Calculated properties

When tetragonal Zr2CuHg intermetallic (space group No. 123) is calculated with r²SCAN, the volume per atom is 19.2 Å^3/atom.